1. Ti (No. 191): LDA DOS near EF (about ±0.2 eV) 0.996 states/eV per atom, average Fermi velocity 2.203 10⁵ m/s
2. Pd5Cu2 (No. 12): GGA-PBEsol DOS near EF (about ±0.2 eV) 1.266 states/eV per atom
3. ThCu2Si2 (I4/mmm), (100) surface, 4.1 Å film: LDA (remark: doubtful) DOS near EF (about ±0.2 eV) 0.627 states/eV per atom
4. NiSi2 (No. 225), (111) facet, 9.3 Å thick film: r²SCAN DOS near EF (about ±0.2 eV) 0.270 states/eV per atom
5. Pt2SSeTe2 (P3m1): GGA-PBEsol DOS near EF (about ±0.2 eV) 0.319 states/eV per atom
6. hcp Ru, (0001) facet, 12.7 Å thick film: GGA-PBEsol DOS near EF (about ±0.2 eV) 0.974 states/eV per atom
7. fcc Pt, (001) facet, 7.8 Å thick film: LDA DOS near EF (about ±0.2 eV) 1.763 states/eV per atom
8. LiRhAl2 (No. 225), (110) facet, 12.7 Å thick film: GGA-PBEsol DOS near EF (about ±0.2 eV) 0.389 states/eV per atom
9. 1T-PtSe2, nanosheet, 3 ML: optB88-vdW (remark: doubtful) DOS near EF (about ±0.2 eV) 0.176 states/eV per atom
10. Fe3Sn (No. 194): GGA-PBEsol DOS near EF (about ±0.2 eV) 0.639 states/eV per atom, spin polarisation of the electronic states near the Fermi level -5.07 %, highest spin moment of any atom 2.271 μB [measured: ordered moment = 2.27 μB (D0_19, for Fe, 77 K)]
11. NbAl (No. 187): rSCAN DOS near EF (about ±0.2 eV) 0.577 states/eV per atom, average Fermi velocity 5.292 10⁵ m/s
12. CoGe (No. 221), (110) facet, 8.2 Å thick film: AM05 DOS near EF (about ±0.2 eV) 0.875 states/eV per atom, spin polarisation of the electronic states near the Fermi level 3.18 %, highest spin moment of any atom 0.219 μB
13. Pd2Si (No. 189): GGA-PBEsol DOS near EF (about ±0.2 eV) 0.196 states/eV per atom
14. Zr3WRu2Si3 (No. 38), (010) facet, 11.9 Å thick film: BLYP DOS near EF (about ±0.2 eV) 0.642 states/eV per atom
15. ordered Hf0.5Zr0.5N (No. 123), (110) facet, 6.9 Å thick film: LDA (VWN) DOS near EF (about ±0.2 eV) 0.366 states/eV per atom
16. WMoC (No. 33), (010) facet, 12.2 Å thick film: r²SCAN DOS near EF (about ±0.2 eV) 0.549 states/eV per atom
17. InAlPSb (No. 156): GGA-PBE (remark: doubtful) DOS near EF (about ±0.2 eV) 0.079 states/eV per atom
18. Co, film with its surfaces parallel to the (001) planes, about 14 Å thick, with nickel in place of the outermost cobalt: GGA-PBEsol DOS near EF (about ±0.2 eV) 1.209 states/eV per atom, spin polarisation of the electronic states near the Fermi level -74.11 %, highest spin moment of any atom 1.694 μB
19. ZrN (No. 194), (10-10) facet, 11.0 Å thick film: WC DOS near EF (about ±0.2 eV) 0.390 states/eV per atom
20. Ni2GeSi (Pmm2), (110) surface, 11.4 Å film: GGA-PBE DOS near EF (about ±0.2 eV) 0.260 states/eV per atom
21. Fe2P-type Pt2Ge (No. 189): r²SCAN DOS near EF (about ±0.2 eV) 0.227 states/eV per atom
22. L10 NiPd (No. 123): GGA-PBE DOS near EF (about ±0.2 eV) 1.577 states/eV per atom, average Fermi velocity 2.916 10⁵ m/s, spin polarisation of the electronic states near the Fermi level -74.18 %, highest spin moment of any atom 0.776 μB
23. lautite (CuAsS) (No. 62), (001) facet, 10.9 Å thick film: r²SCAN DOS near EF (about ±0.2 eV) 0.430 states/eV per atom
24. CoNiAl (No. 156), (11-20) facet, 3.9 Å thick film: GGA-PBEsol DOS near EF (about ±0.2 eV) 1.304 states/eV per atom, spin polarisation of the electronic states near the Fermi level -44.98 %, highest spin moment of any atom 1.552 μB
25. Sc, film with its surfaces parallel to the (111) planes, about 8 Å thick, with titanium in place of the outermost scandium: GGA-PBEsol DOS near EF (about ±0.2 eV) 2.090 states/eV per atom, spin polarisation of the electronic states near the Fermi level 21.85 %, highest spin moment of any atom 1.247 μB
26. CrMoCN (No. 156), (11-20) facet, 7.0 Å thick film: GGA-PBE (remark: doubtful) DOS near EF (about ±0.2 eV) 0.556 states/eV per atom
27. Cu2STe (P4mm), sheet, 3 layers: PBE+D3 DOS near EF (about ±0.2 eV) 0.664 states/eV per atom
28. ordered NiP0.5As0.5 (No. 187), (11-20) facet, 7.0 Å thick film: r²SCAN DOS near EF (about ±0.2 eV) 0.553 states/eV per atom
29. WAs2 (No. 12), (100) facet, 12.0 Å thick film: r²SCAN DOS near EF (about ±0.2 eV) 0.542 states/eV per atom
30. CoNiSi2 (No. 26), (010) facet, 17.2 Å thick film: r²SCAN DOS near EF (about ±0.2 eV) 0.357 states/eV per atom
31. 1T-TiSe2 (P-3m1), sheet, 3 layers: WC DOS near EF (about ±0.2 eV) 0.300 states/eV per atom
32. Ni2AgSn (No. 225), (110) facet, 4.3 Å thick film: BLYP DOS near EF (about ±0.2 eV) 0.529 states/eV per atom